Computed values

1. amorphous HfO2 with a surface OH density of 6.7 nm⁻², O atom (bonded to Mo, and to Hf of the surface) of intact adsorbed MoO2Cl2, areal coverage of 0.84 per square nanometer: r²SCAN ΔSCF on r²SCAN+rVV10 geometries (remark: its lab check passed, but had no case like this; one small patch, and a learned potential made the glass) core-level O 1s binding energy (from the vacuum level of the adsorbate-free surface, calibrated to one measured line) 535.55 eV, core-level O 1s binding-energy shift (relative to the substrate's own line) 1.20 eV, initial-state part of the O 1s shift (relative to the substrate's own line) 1.46 eV, final-state (screening) part of the O 1s shift (relative to the substrate's own line) -0.26 eV
2. SiO2(101) (α-cristobalite, single SiOH: 4.9 nm⁻²), surface O atom (bonded to Si, and to Hf of the adsorbate; 0.3 Å below the adsorbate-free surface's top heavy atom) beside the adsorbed product of the step O-HfCl3* + H2O → O-HfCl2(OH)* + HCl (earlier: HfCl4 binds at O-H and loses Cl as HCl), areal coverage of 0.61 per square nanometer: r²SCAN ΔSCF on r²SCAN+rVV10 geometries (remark: its lab check passed, but had no case like this; the product may have lower forms) core-level O 1s binding energy (from the vacuum level of the adsorbate-free surface, calibrated to one measured line) 537.43 eV, core-level O 1s binding-energy shift (relative to the substrate's own line) -0.55 eV, initial-state part of the O 1s shift (relative to the substrate's own line) 0.06 eV, final-state (screening) part of the O 1s shift (relative to the substrate's own line) -0.61 eV
3. bare α-Al2O3(0001), surface O atom (bonded to 3 Al, and to Ga of the adsorbate; 0.1 Å below the adsorbate-free surface's top heavy atom) beside intact adsorbed GaEt3, coverage 0.73 per nm²: PBEsol ΔSCF on r²SCAN+rVV10 geometries (remark: its lab check passed, but had no case like this; at best metastable, as a reacted form is lower) core-level O 1s binding energy (from the vacuum level of the adsorbate-free surface, calibrated to one measured line) 536.08 eV, core-level O 1s binding-energy shift (relative to the substrate's own line) 0.61 eV